First-principles data

When trigonal MgZn5O6 in P31m (-2.25% isotropic strain within the (0001) plane) is calculated with DFT-LDA, the calculated bandgap is 1.04 eV.